First-principles data

ωB97M-V//r²SCAN+rVV10 predicts that the etch step *Al + *OH + HF(g) → *Al-F + H2O(g) (HF turning OH into H2O) on AlN(0001) with 75% of the surface Al atoms terminated by OH and 25% by H2O (simulation cell with a 1.00 nm² cross-section parallel to the surface) (remark: not checked against measurements; the polar slab has an unscreened field; the surface is metastable, as it has a lower form) has a net reaction energy including product desorption, relative to the separated reactants of -0.50 eV, a ΔE_rxn (separated reactants → adsorbed products, before desorption) of -0.71 eV and a desorption energy (E_des) of the gas-phase product of 0.21 eV. r²SCAN+rVV10//rev-vdW-DF2 predicts that dissociation of adsorbed CHCC into CCC* and H* on Al-terminated Al3Ta(110) (remark: not checked against measurements) has a reaction energy at infinite separation of the adsorbed species of 0.42 eV. rev-vdW-DF2 predicts that the reaction SiI3N(C(CH3)(NCH3))(CH3)* → SiI2N(C(CH3)(NCH3))(CH3)* + I* on Si-terminated NiSi2(111) (remark: not checked against measurements; a lower, chelated state may have been missed) has a reaction energy at infinite separation of the adsorbed species of -1.61 eV. optB88-vdW//rev-vdW-DF2 gives the surface reaction CH2CHCHCH2* + O* ⟶ CH2CHCHCH* + OH* on the Rh(111) slab (remark: not checked against measurements) a reaction energy at infinite separation of the adsorbed species of 0.25 eV. rev-vdW-DF2 gives the reaction Ru(dmbd)(CO)* → Ru(CO)* + dmbd* on Ru(10-11) (dmbd: 2,3-dimethylbutadiene) (remark: this method puts whole depositions too far uphill) a reaction energy at infinite separation of the adsorbed species of -0.06 eV. rev-vdW-DF2//r²SCAN+rVV10 gives the etch step (*O)2SiF2 + HF(g) + HF(g) → (*O)SiF3 + *OH + HF(g) (HF breaking the Si-O back bond, with a second HF as the proton's relay) on a-SiO2 with F at an areal density of 4.1 × 10¹⁴ cm⁻² (Si center, neighbors before reaction F (1.56 Å), F (1.58 Å), O (1.60 Å) and O (1.61 Å), scission of the 1.61 Å bond, 1.45 nm² cell) (remark: not checked against measurements; one patch of a glass that a learned potential made; one site of one small amorphous model; the surface is metastable, as it has a lower form) an energy of the separated products relative to the separated reactants of -0.30 eV, a ΔE (separated reactants → adsorbed products) of -0.76 eV and a desorption energy of the gas-phase product of 0.45 eV. r²SCAN+rVV10 predicts that the reaction Cl* + H* → HCl(g) (recombinative desorption) with one atom from each of two neighbouring top atoms that aren't dimerised (GeH-Cl and GeH-H) on otherwise H-passivated Ge(001) 2×1 strained −1.5% in plane (cell cross-section 2.48 nm² parallel to the surface) (remark: not checked against measurements) has an overall reaction energy, products separated of 0.54 eV, an energy of reaction to the adsorbed products (desorption not included) of 0.38 eV and an E_des of the gaseous product of 0.16 eV. RPBE//rev-vdW-DF2 predicts that the reaction Mo(CH3NCH2)(N(CH3)2)3* → Mo(N(CH3)2)3* + CH3NCH2* on Mo/N-terminated β-Mo2N(001) (remark: this method puts whole depositions too far uphill) has a reaction energy at infinite separation of the adsorbed species of -1.94 eV. r²SCAN+rVV10//rev-vdW-DF2 gives the AlH2(CH3)* fragmentation step giving AlH2* + CH3* on a θ-CuAl2(001) slab terminated by Al (remark: this method puts whole depositions too far uphill) a reaction energy at infinite separation of the adsorbed species of 0.29 eV. rev-vdW-DF2 gives the reaction SiH3N(CH3)2* → N(CH3)2* + SiH3* on Co/Si-terminated CoSi(100) (remark: not checked against measurements) a reaction energy at infinite separation of the adsorbed species of -0.02 eV. RPBE//r²SCAN+rVV10 predicts that the reaction F* + BF2* → BF3 (ligand's removal by a reducing agent's fragment; following BF3 → BF2* + F*; the grafted B is bonded to one Ir of the surface) on clean (111) surface of Ir (cell cross-section 1.02 nm² parallel to the surface) (remark: not checked against measurements) has an overall reaction energy, products separated of -1.35 eV, an energy of reaction to the adsorbed products (desorption not included) of -1.15 eV and an E_des of the gaseous product of -0.21 eV. r²SCAN+rVV10//rev-vdW-DF2 predicts that CH3N_ads → CH2N_ads + H_ads on silicon-terminated tetragonal WSi2(112) (remark: not checked against measurements) has a reaction energy at infinite separation of the adsorbed species of -0.06 eV.